Computed values

Task: estimate the ωB97X-D3(BJ) result for gaseous HfF4(py) (name: tetrafluoro(pyridine)hafnium).
Answer: widest angle at hafnium between Hf–F and Hf–N bonds 177 °